Simulation summary

| crystal | space group | system | experiment | method | remark | result |
|---|---|---|---|---|---|---|
| Hf6CuTeSe | P-6, No. 174 | - | - | HSE06 | - | theoretical band-gap energy 0.00 eV |
| V-Mn-Cu compound V5Mn4Cu | P4/mmm, No. 123 | pressurized to 6 GPa | - | r²SCAN | - | density of states within about 0.2 eV of the Fermi energy 0.504 states/eV per atom |
| yttrium zirconium germanide (YZrGe) | P4/nmm, No. 129 | - | - | PBEsol | - | formation energy -0.78 eV atom⁻¹ |
| lithium iron selenide (LiFeSe2) | I41/amd, No. 141 | - | - | PBEsol | - | crystallographic density Dx 5.430 g cm⁻³; mean NN distance 2.416 Å; unit-cell edge length a 5.047 Å; unit-cell parameter c 10.60 Å; mean bond length between the Se site and its 6 nearest neighbours 2.576 Å |
| PoSe2 | R-3m, No. 166 | - | - | M06-2X | - | theoretical direct band gap 3.020 eV |
| C2H7N3O2 | P-1 | -1.2% biaxial strain in the (010) plane | - | rVV10 | doubtful | direction-averaged hole mass mh (harmonic mean) 3.558 mₑ |
| tungsten vanadium tin sulfide (W2VSnS8) | Imm2, No. 44 | biaxially strained by -2.25% in the (010) plane | - | LDA | - | density of states within about 0.4 eV of the Fermi energy 0.319 states/eV per atom; spin polarization ratio near the Fermi energy 11.70 %; largest atomic spin magnetic moment 0.797 Bohr magnetons |
| lead tin mercury sulfide (PbSn2HgS4) | P2/m, No. 10 | - | - | PBEsol | - | volume per atom 23.3 Å^3/atom |
| NiAs-type NbS | P63/mmc, No. 194 | under uniaxial strain of -1.5% in the [11-20] direction | - | MACE-MPA-0 (machine-learned potential) | - | strain energy 1.702 meV per atom; axial stress under uniaxial loading (tensile positive) -2.372 GPa |
| YGeNO2 | I212121, No. 24 | - | - | PBEsol | doubtful | direction-averaged hole mass mh (harmonic mean) 1.509 mₑ |
| NbP | Pnma | - | - | HSE06 | - | density of states within about 0.4 eV of the Fermi energy 0.353 states/eV per atom |
| ZrV2Se4Te2 | P3m1, No. 156 | magnetic moments reversed on every other (10-10) plane | - | rev-vdW-DF2 | - | crystallographic density Dx 6.148 g cm⁻³; mean NN distance 2.606 Å |
| ScZn2SbO6 | R3 | - | - | HSE06 | doubtful | direction-averaged hole mass mh (harmonic mean) 3.258 mₑ |
| corundum-type Ga2O3 | - | biaxially strained by +1.2% in the (10-10) plane | unstrained Ga2O3 (corundum, R-3c): density = 6.44 g/cm³ (calculated from unit cell); unstrained Ga2O3 (α (corundum type), R-3c): a = 4.979, c = 13.429 Å (297 K, X-ray diffraction) | HSE06 | - | unit-cell parameter c 13.62 Å; crystallographic density Dx 6.344 g cm⁻³; mean NN distance 1.927 Å; min. O–1NN distance 1.926 Å; longest O–X distance (X = first-shell neighbor) 2.104 Å; out-of-plane strain normal to (10-10) -0.934 % |
| ordered Sn0.5Si6.5C | P-42m, No. 111 | - | - | HSE06 | doubtful: it includes the strain energy of another functional's geometry | formation energy 0.26 eV atom⁻¹ |
| CaAt2 | P-3m1, No. 164 | (0001)-plane biaxial strain: +3%, cell clamped out of plane | - | HSE06+D3 | - | theoretical band-gap energy 3.76 eV |